LAK ΔSCF on r2SCAN geometries predicts that an O atom (neighbours Ga at 1.91 Å (which has 5 O), In at 2.07 Å (5 O), In at 2.12 Å (5 O); 2.42 Å from the defect) at an O vacancy (charge +2; the missing O was bonded to 3 In and 1 Zn; nearest metals In at 2.2 Å, In at 2.3 Å, In at 2.6 Å, Zn at 2.7 Å and Ga at 3.1 Å) in amorphous phase of InGaZnO4 (3 K/ps quench) (remark: not checked against measurements; a learned potential made the glass; without the cell's charged background, about 0.2 eV higher per unit of positive charge) has a ΔEB(O 1s) with respect to the pristine-film O average of 0.12 eV.